Ag4Te4Ti [#121]; GGA-PBEsol; directional harmonic mean hole mass ⟨1/m_h*⟩⁻¹: 0.702 m_e; Voigt–Reuss–Hill shear modulus: 15.19 GPa; Young's modulus (Voigt–Reuss–Hill average): 41.22 GPa; elastic stiffness constant C11: 64.37 GPa; elastic stiffness constant C12: 37.83 GPa
NiRu2 [#164], +2.4% equibiaxial strain in (0001); LDA; near-Fermi-level density of states (DOS, window half-width ≈ 0.2 eV): 1.465 states/eV per atom; average v_F: 3.457 10⁵ m/s
wurtzite SZn [#186], -4.5% strain along [1-100], no Poisson relaxation; PET-OMAD-S+D3(BJ) (machine-learned potential); E_strain: 15.93 meV/atom; axial stress under uniaxial loading (tensile positive): -6.136 GPa
CNZr8 [#225]; HSE; average volume per atom: 19.2 Å³/atom